Computed values

formula, symmetry, system, method, result
GeN2PV4, "P-6m2, #187", -, PBEsol, wavenumber of the lowest-lying optical phonon at the Brillouin zone centre (negative if imaginary) 119.6 cm⁻¹; phonon-limited basal-plane resistivity at 300 K 26.98 μΩ cm; e-ph resistivity at 300 K (I ∥ c) 49.34 μΩ cm; EPC constant λ 0.603; electronic mean free path at T = 300 K 3.285 nm
Cl6MgZn2, "C2/m, #12", cell parameters taken from MgCd2Cl6, PET-OMat-S+D3(BJ) (machine-learned potential), wavenumber of the lowest-lying optical phonon at the Brillouin zone centre (negative if imaginary) 48.52 cm⁻¹
GaGeRu4Zn2, "P4/mmm, #123", -, PBEsol, wavenumber of the lowest-lying optical phonon at the Brillouin zone centre (negative if imaginary) 59.68 cm⁻¹; phonon-limited basal-plane resistivity at 300 K 14.16 μΩ cm; e-ph resistivity at 300 K (I ∥ c) 14.71 μΩ cm; EPC constant λ 0.508; electronic mean free path at T = 300 K 4.138 nm
AlNiRuSc, "F-43m, #216", -, LDA, wavenumber of the lowest-lying optical phonon at the Brillouin zone centre (negative if imaginary) 196.2 cm⁻¹
GaIr2Ta, "I4/mmm, #139", -, PBEsol, wavenumber of the lowest-lying optical phonon at the Brillouin zone centre (negative if imaginary) 110.9 cm⁻¹
hcp Cd, P63/mmc, at 6 GPa, PET-OMat-S (machine-learned potential), wavenumber of the lowest-lying optical phonon at the Brillouin zone centre (negative if imaginary) 73.53 cm⁻¹
F2TeTh, "Pmmn, #59", uniaxially strained by -0.8% along [001], PBEsol, wavenumber of the lowest-lying optical phonon at the Brillouin zone centre (negative if imaginary) 65.38 cm⁻¹
Ni4ScTi, "F-43m, #216", -, PET-OMat-S (machine-learned potential), wavenumber of the lowest-lying optical phonon at the Brillouin zone centre (negative if imaginary) 78.49 cm⁻¹